Simulation summary

Task: estimate the r2SCAN+rVV10 on rescaled rev-vdW-DF2 geometries result for Ge in place of one Ti atom 4.0 Å below the Al-terminated Al3Ti(110) surface (Ge relaxes off the site) (remark: the same calculation in rev-vdW-DF2 missed its lab check on pure metals).
Answer: E_f(Ge_Ti) with respect to solid Ge and Ti 2.32 eV

Task: estimate the transition-state theory on r2SCAN+rVV10 result for Mo(C6H6)2 adsorbed on a full inhibitor layer of butanethiol (bound by BuSH → C4H9* + S* + ½ H2; 2.7 per nm²) on W (110), bare (1.48 nm² periodic slab model) (remark: not checked against measurements; a structure isn't fully relaxed; with estimated vibrations).
Answer: Arrhenius desorption activation energy of the intact molecule at 250 °C 0.68 eV, log10(ν_des / s⁻¹) for desorption of the intact molecule at 250 °C 16.4, log10 of the molecular desorption rate constant in s⁻¹ at 150 °C 8.3, log10 of the molecular desorption rate constant in s⁻¹ at 250 °C 9.9 and log10 of the molecular desorption rate constant in s⁻¹ at 350 °C 10.9

Task: estimate the RPBE on r2SCAN geometries result for Ti-site Rh in amorphous TiSi (site-averaged) (remark: not checked against measurements; a learned potential made the glass).
Answer: E_sub with μ_Rh and μ_Ti set to the bulk elements -0.16 eV

Q: What does r2SCAN+rVV10//rev-vdW-DF2 give for CH3CH(CH2)OH* → CH3CH(CH)OH* + H* on Co(0001) (remark: not checked against measurements)?
A: The ΔrE for separately adsorbed species is -0.09 eV.